{"compound": "hafnium carbide", "space_group": "P63mc", "system": "started as P63mc (form 1)", "method": "rSCAN", "remark": "doubtful: it includes the strain energy of another functional's geometry", "E_f [eV atom⁻¹]": -0.6, "expt.": "HfC (B1, Fm-3m): formation enthalpy = -230.3 kJ/mol (298 K)"}
{"compound": "In2Ga2S3Se", "space_group": "Pm", "method": "PET-MAD-S 1.6 (machine-learned potential)", "E_f [eV atom⁻¹]": -0.7}
{"compound": "In5AlN4P2", "space_group": "Cm", "method": "GGA-PBE", "E_f [eV atom⁻¹]": -0.1}
{"compound": "ytterbium scandium antimonide (YbScSb4)", "space_group": "Amm2", "method": "PET-OMat-S (machine-learned potential)", "E_f [eV atom⁻¹]": -0.5}
{"compound": "strontium nickel manganese arsenide (SrNiMnAs2)", "space_group": "I-4m2", "method": "GGA-PBEsol", "E_f [eV atom⁻¹]": -0.6}
{"compound": "EuPd6Si6", "space_group": "Ibam", "method": "PBE+U", "E_f [eV atom⁻¹]": -0.6}
{"compound": "europium indium oxide (Eu2In2O5)", "space_group": "Pbam", "method": "PBE+U", "E_f [eV atom⁻¹]": -2.4}
{"compound": "tin tungsten selenide (SnWSe4)", "space_group": "P-6m2", "method": "PBE+rVV10L", "remark": "doubtful: it includes the strain energy of another functional's geometry", "E_f [eV atom⁻¹]": -0.2}
{"compound": "In6AlN5As2", "space_group": "R3m", "method": "GGA-PBEsol", "E_f [eV atom⁻¹]": 0.0}
{"compound": "ordered GeS1.25Se0.75", "space_group": "Pm", "method": "r²SCAN", "remark": "doubtful: it includes the strain energy of another functional's geometry", "E_f [eV atom⁻¹]": -0.2}
{"compound": "intermetallic PdFeZn2", "space_group": "P4/mmm", "method": "rVV10", "remark": "doubtful: it includes the strain energy of another functional's geometry", "E_f [eV atom⁻¹]": -0.2}
{"compound": "Sc3In2N5", "space_group": "I4/mmm", "method": "GGA-PBEsol", "remark": "doubtful: it includes the strain energy of another functional's geometry", "E_f [eV atom⁻¹]": -1.2}
{"compound": "Sc2InGaAl2N6", "space_group": "C2", "method": "GGA-PBEsol", "E_f [eV atom⁻¹]": -1.1}
{"compound": "ZrReS2Se2", "space_group": "P-6m2", "method": "rev-vdW-DF2", "E_f [eV atom⁻¹]": -0.7}
{"compound": "Co2NiPtCu4", "space_group": "P4mm", "method": "DFT-LDA", "remark": "doubtful: it includes the strain energy of another functional's geometry", "E_f [eV atom⁻¹]": 0.1}
{"compound": "ordered In0.5Al0.5As", "space_group": "P-6m2", "method": "PET-OMat-S (machine-learned potential)", "E_f [eV atom⁻¹]": -0.1}